{"formula": "CaCu4Tl", "sg": "No. 216", "xc": "HSE06", "volume per atom [Å3/atom]": 16.4}
{"formula": "AlSn3Cu2", "sg": "No. 42", "case": "-3.6% uniaxial strain along [010]", "xc": "PBEsol", "volume per atom [Å3/atom]": 18.6}
{"formula": "TiZr4Zn3", "sg": "P4/mmm", "xc": "r2SCAN-L", "remark": "doubtful: it relaxed to a cell whose proportions differ from the given one's by over 8%", "volume per atom [Å3/atom]": 19.0}
{"formula": "Ag2HgGeTe4", "sg": "No. 82", "case": "-1.5% biaxial strain in the (001) plane", "xc": "MACE-MPA-0 (machine-learned potential)", "volume per atom [Å3/atom]": 33.4}